Simulation summary

| crystal | symmetry | system | theory | result |
|---|---|---|---|---|
| delafossite CuGaO2 | R-3m | (01-12) surface | r2SCAN+U+rVV10 | VBM depth below vacuum 5.45 eV |
| Br1 C4 Ga1 Sc2 Zr4 | P6_3/mmc | - | r²SCAN | calculated electronic band gap 0.00 eV |
| Ba3 Ge1 La2 S4 (40-1) surface | Cm | - | r²SCAN | surface formation energy 0.43 J/m² |
| Ba1 Ge2 N2 Pt2 Sc4 Sr1 Th2 | Pmma | - | r²SCAN | ρ 7.65 g/cm³; decomposition energy ΔEd (compound minus competing phases) 33 meV per atom; cohesive energy Ec 5.61 eV/atom; electronic DOS g(EF) 0.39 per eV per atom |